Calculated properties

GAM gives CaMgPd2Ge2 [#164] an energy of formation of -0.46 eV per atom. MS2 predicts that HfW2N [#65] (remark: doubtful: it includes the strain energy of another functional's geometry) has an energy of formation of -0.30 eV per atom. GGA-PBEsol gives Pd6Ge2S [P-62m] an energy of formation of -0.44 eV per atom. LDA predicts that ZrTiN2 [#166] has an energy of formation of -2.14 eV per atom. RPA@r²SCAN gives Mo2C [R-3m] an energy of formation of -0.08 eV per atom. In the lab, Mo2C (hexagonal, P63/mmc) shows a formation enthalpy of -11 kcal/mol. PET-MAD-S 1.6 (machine-learned potential) gives Mg2LaYSc2Pt4 [#21] an energy of formation of -1.06 eV per atom. SevenNet-l3i5 (machine-learned potential) gives MgTaCu4 [F-43m] an energy of formation of 0.04 eV per atom. GGA-PBEsol predicts that strontium tin oxide (SrSnO3) [#148] has an energy of formation of -2.31 eV per atom.